First-principles data

Calculations on electrons in AgRh(SO₄)₂ (space group C2/m) with HSE06 + SOC yield a thermopower S with 1e+18 carriers/cm³ at 300 K of -720 μV/K, a thermopower S with 1e+19 carriers/cm³ at 300 K of -521 μV/K, a thermopower S with 1e+20 carriers/cm³ at 300 K of -324 μV/K and a thermopower S with 1e+21 carriers/cm³ at 300 K of -132 μV/K.
With r²SCAN, we obtain for Y₈Si₁₁ (space group Imm2) a ħΩ_p of 2.7 eV, a root-mean-square Fermi velocity of 0.38 ×10⁶ m/s, a density of states at the Fermi level for both spins of 0.38 per eV per atom, an electron-phonon coupling strength of 0.35, a transport electron-phonon coupling constant of 0.37 and a λtr-weighted median phonon energy of 19 meV.